| formula | symmetry | system | method | remark | result |
|---|---|---|---|---|---|
| KCr3O8 | P-1 | neutral O interstitial, 36-atom cell | DFT-r2SCAN | - | net spin magnetic moment per cell 9 Bohr magnetons; maximum local spin moment 2.372 Bohr magnetons |
| CoGa4LaRh2 | R-3m, no. 166 | neutral missing Rh atom (v_Rh), 32-atom cell, from the pure elements | DFT-HSE06 | doubtful: it includes the strain energy of another functional's geometry | formation energy 2.2 eV |